First-principles data

DFT (r2SCAN) gives interstitial F (Fᵢ) in Au (No. 225) (energetically preferred site, F with 4 neighboring Au, referenced to F₂ gas) (remark: not checked against measurements) a solution energy (without zero-point energy) of -0.20 eV and a solution energy (with zero-point energy) of -0.18 eV. DFT (r2SCAN) predicts that Ge at the Mo(110)/Ru(0001) coincidence interface (solute replaces Mo, solute–interface distance 1.2 Å, concentration 1 atom per 1.05 nm², surface meshes matched 15:16, azimuthal rotation 24.7°, epitaxial strains in Ru of 3% and 0.9%) (remark: not checked against measurements; an idealized interface, with no sites tried inside the Ru) has a segregation energy from a substitutional site in bulk Mo (negative if bound) of -0.35 eV. r2SCAN on r2SCAN+rVV10 geometries gives intact adsorbed CF3 on pristine NiSi(010) in the Pnma setting with b as the smallest lattice parameter (adsorbed at a surface density of 0.89 × 10¹⁴ per cm²) (remark: the thin slab distorts; the surface is metastable, as it has a lower form; at best metastable, as a reacted form is lower) a work function with the adsorbate of 5.09 eV. optB88-vdW//rev-vdW-DF2 gives the reaction CoCl2* → CoCl* + Cl* on Al/Co-terminated CoAl(110) precovered with 5.5 C2H5 per nm² (0.91 nm² cell) (remark: this method puts whole depositions too far uphill; the layer rearranges into a higher form than its reference, and a lower one may exist; the program warned about an electronic state; the search may have missed a lower arrangement of the layer) a reaction energy (each species adsorbed separately) of -1.08 eV. HSE06//r2SCAN+rVV10 gives SnO₂(110) (rutile, initially clean) + 2.3 HF(ads) per nm² (cell area 1.29 nm²) (remark: sensitive to the slab's thickness) a shift of the vacuum level from the unmodified surface (against the potential deep in the slab) of 0.11 eV. hybrid DFT (HSE06) predicts that a vacancy–H defect pair (V_Hf–Hᵢ) in monoclinic HfO₂ (net magnetization 1 μB (q = 0), 0 μB (q = -1)) has a mass-weighted displacement ΔQ between the charge states (0/-1) of 3.48 amu^½ Å and a largest displacement of an atom between the charge states (0/-1) of 0.15 Å. rev-vdW-DF2 predicts that Nb_3/α-cristobalite SiO₂(101) with 4.9 single Si–OH groups per nm² (lowest total energy among the structures sampled, no cluster-surface reaction) (remark: the same calculation in r2SCAN+rVV10 missed its lab check; may include a change of the surface itself; rests on an intact structure that is metastable against reacting with the surface) has a binding energy per atom against isolated adatoms (positive if bound) of 2.85 eV, an energy to detach one atom as an isolated adatom of 4.15 eV and an energy per atom relative to the bulk metal of 3.46 eV. transition-state theory on HSE06-D3(BJ)//r2SCAN+rVV10 predicts that the etch step (*N)2(*NH)SiF + HF(g) → (*N)2SiF2···*NH2 (HF adding across the Si-N back bond (to *NH), with a neighbouring group of the surface as the proton's relay) on β-Si3N4(0001) with 6.0 OH and 6.0 NH per nm² (1.50 nm² cell) (remark: r2SCAN+rVV10 missed its lab check on barriers; the surface is metastable, as it has a lower form) has a log10 of the rate constant of crossing the barrier in s⁻¹ (from the adsorbed state, 25 °C) of -10.6, a log10 of the rate constant of crossing the barrier in s⁻¹ (from the adsorbed state, 250 °C) of -1.0 and a log10 of the rate constant of crossing the barrier in s⁻¹ (from the adsorbed state, 600 °C) of 4.1. DFT (r2SCAN) predicts that an O atom (bonded to 2 In and 2 Zn; 3.30 Å from the defect) at an O vacancy (charge 0; the missing O was bonded to 3 In; nearest metals In at 1.3 Å, In at 1.7 Å, In at 3.4 Å, Zn at 3.5 Å and In at 3.5 Å) in amorphous In-Zn oxide (In:Zn = 2:1) (remark: not checked against measurements; a learned potential made the glass; the structure isn't a minimum in HSE06; it may ionize in a larger cell; includes a lasting rearrangement of the glass; with the core hole its sign may differ) has an initial-state O 1s binding-energy shift (relative to its element's mean in the defect-free film) of 0.17 eV and an initial-state O 1s binding-energy shift (relative to the same atom without the defect) of -0.12 eV. HSE06-D3//r2SCAN+rVV10 predicts that AlMe2(OiPr) adsorbed on Ge(100)-(2×1), with one Cl on each dimer atom (coverage 0.78 per nm², intact) (remark: not checked against measurements; counts from the monomer, though the vapour can be largely dimers; at best metastable, as a reacted form is lower in r2SCAN+rVV10) has an adsorption energy (negative if bound) of -0.53 eV. r2SCAN on r2SCAN+rVV10 geometries predicts that one triplet O2 molecule in borosilicate glass with four B to 15 Si (modelled as Si30B8O72) (at one cell's lowest site, centred 3.15 Å from the nearest atom of the undisturbed glass, closest contact O to O 3.18 Å) (remark: not checked against measurements; the glass is a bond-switching model; the search can miss sites where the gas takes an electron or reacts) has a solution energy (from the free gas, negative if bound) of -0.11 eV. DFT (r2SCAN) gives an O atom (bonded to 2 In and 1 Zn at 1.97 to 2.13 Å) in amorphous In-Ga-Zn oxide (In:Ga:Zn = 4:1:1) (defect-free, quenched sample 7) (remark: such values missed their lab check; a learned potential made the glass) a quadrupole coupling C_Q of ¹⁷O of 5.35 MHz and a field-gradient asymmetry η of 0.42. PBE0-D3(BJ)//ωB97X-D3(BJ) gives an intermediate of the gas-phase ligand exchange Ni(CH2CHCH2)Cp + BCl3 → NiCpCl + BCl2CH2CHCH2 (singlet state, old and new bonds both present) (remark: not checked against measurements) an enthalpy at 298 K relative to the separated reactants of -68.9 kJ/mol. PBEsol on HSE06 geometries gives a C–Nb defect pair (CO–NbZr) in monoclinic ZrO₂ (charge -2, spin 1/2, on the O site with 4 Zr at a mean 2.21 Å, about C1 symmetry, nucleus: Zr with 7 O at 2.06 to 2.27 Å, 3.46 Å from the atom with the most spin) (remark: not checked against measurements) a quadrupole coupling eQVzz/h of ⁹¹Zr of -21.3 MHz. PBEsol ΔSCF on r2SCAN+rVV10 geometries predicts that a surface As atom (bonded to 2 Ga and In, and to Mo of the adsorbate; 0.4 Å below the adsorbate-free surface's top heavy atom) beside intact adsorbed MoO2Cl2 on pristine In₀.₅Ga₀.₅As(110) (adsorbed at a surface density of 0.69 × 10¹⁴ per cm²) (remark: its lab check passed, but had no case like this; the alloy is an ordered stand-in; its calibration, in a metal, may not carry over) has a core-level As 3d5/2 binding energy (from the vacuum level of the adsorbate-free surface, calibrated to one measured line) of 45.92 eV. r2SCAN ΔSCF gives an O atom (neighbours Ga at 1.95 Å (which has 5 O), Ga at 2.10 Å (5 O), In at 2.14 Å (5 O), In at 2.17 Å (6 O); 2.45 Å from the defect) at an O vacancy (charge 0; the missing O was bonded to 1 In, 2 Ga and 1 Zn; nearest metals Ga at 1.5 Å, Zn at 1.7 Å, Ga at 2.3 Å, In at 2.3 Å and Ga at 3.5 Å) in amorphous mixed oxide of indium, gallium and zinc in the atomic proportions 1:4:1 (remark: not checked against measurements; a learned potential made the glass) a core-level O 1s binding-energy shift (relative to its element's mean in the defect-free film) of 0.25 eV.